Computed values

[r²SCAN+rVV10] Fm-3m Cu(100) on P63/mmc MoTe2(0001): shortest nearest-neighbor distance across the interface = 2.61 Å, interface dipole potential = 0.322 eV
[r²SCAN+rVV10] hexagonal NbSe2(0001) on a SiC(110) (F-43m) substrate: shortest nearest-neighbor distance across the interface = 2.47 Å, interface dipole potential = 0.315 eV
[r²SCAN+rVV10] bcc Nb(110) on a monoclinic ZnWO4(010) substrate: shortest nearest-neighbor distance across the interface = 2.08 Å, interface dipole potential = 0.530 eV
[r²SCAN+rVV10] Pmmn Cu3Al(100) on I4/mcm AgAuF4(101): shortest nearest-neighbor distance across the interface = 1.67 Å, interface dipole potential = -2.70 eV
[r²SCAN+rVV10] fcc Cu(100) on a tetragonal CaMoO4(001) substrate: shortest nearest-neighbor distance across the interface = 2.03 Å, interface dipole potential = 0.463 eV
[r²SCAN+rVV10] C15 MgCu2(100) on a cubic SrF2(111) substrate: shortest nearest-neighbor distance across the interface = 1.98 Å, interface dipole potential = 1.42 eV
[r²SCAN+rVV10] cubic TiN(100) on a hexagonal Al5C3N(0001) substrate: shortest nearest-neighbor distance across the interface = 2.07 Å, interface dipole potential = -0.188 eV
[r²SCAN+rVV10] Fd-3m ZrMo2(100) on Cmc21 Ca3Ti2O7(100): shortest nearest-neighbor distance across the interface = 2.01 Å, interface dipole potential = 1.87 eV
[r²SCAN+rVV10] hexagonal Ta5N6(0001) on a tetragonal SrS2(001) substrate: shortest nearest-neighbor distance across the interface = 2.35 Å, interface dipole potential = -1.83 eV
[r²SCAN+rVV10] Im-3m V(110) on Fm-3m CaF2(111): shortest nearest-neighbor distance across the interface = 2.10 Å, interface dipole potential = 1.79 eV
[r²SCAN+rVV10] cubic YP(100) on a tetragonal CaHI(001) substrate: shortest nearest-neighbor distance across the interface = 3.31 Å, interface dipole potential = 0.625 eV
[r²SCAN+rVV10] monoclinic Cu2GeSe3(010) on a spinel MgSc2S4(110) substrate: shortest nearest-neighbor distance across the interface = 2.23 Å
[r²SCAN+rVV10] Pm-3m RuAl(100) on I-4 BPO4(100): shortest nearest-neighbor distance across the interface = 1.89 Å, interface dipole potential = -0.745 eV
[r²SCAN+rVV10] P63/mmc Hf(10-11) on F-43m ZnSe(110): shortest nearest-neighbor distance across the interface = 2.69 Å, interface dipole potential = -0.0102 eV
[r²SCAN+rVV10] Pm-3m ErMg(111) on P42/mnm TiO2(101), fit 2: shortest nearest-neighbor distance across the interface = 2.03 Å, interface dipole potential = -1.12 eV
[r²SCAN+rVV10] cubic Mo3Ga(110) on a rhombohedral BaTiO3(11-20) substrate: shortest nearest-neighbor distance across the interface = 1.90 Å, interface dipole potential = 0.470 eV
[r²SCAN+rVV10] Fm-3m TiN(100) on R-3m Cs2O(0001): shortest nearest-neighbor distance across the interface = 3.46 Å, interface dipole potential = 1.17 eV
[r²SCAN+rVV10] hexagonal Mg(10-11) on an orthorhombic Ca2Si(001) substrate: shortest nearest-neighbor distance across the interface = 2.81 Å, interface dipole potential = 1.49 eV
[r²SCAN+rVV10] Pmmn RuB2(110) on Ibam SiS2(110): shortest nearest-neighbor distance across the interface = 1.97 Å, interface dipole potential = 1.07 eV
[r²SCAN+rVV10] P-3m1 Ni2In3(01-11) on F-43m InSb(100): shortest nearest-neighbor distance across the interface = 2.54 Å, interface dipole potential = 0.0620 eV
[r²SCAN+rVV10] fcc Au(111) on a rhombohedral KLaO2(10-14) substrate, coincidence cell 3: shortest nearest-neighbor distance across the interface = 2.21 Å, interface dipole potential = 1.97 eV
[r²SCAN+rVV10] Fm-3m Cu(100) on Pnma Cd2GeAs4(100), fit 3: shortest nearest-neighbor distance across the interface = 2.30 Å, interface dipole potential = -0.233 eV
[r²SCAN+rVV10] Pm-3m Sc3InN(100) on P-62m TaN(11-20): shortest nearest-neighbor distance across the interface = 2.06 Å
[r²SCAN+rVV10] Im-3m Nb(110) on F-43m CdTe(110): shortest nearest-neighbor distance across the interface = 2.79 Å, interface dipole potential = 0.817 eV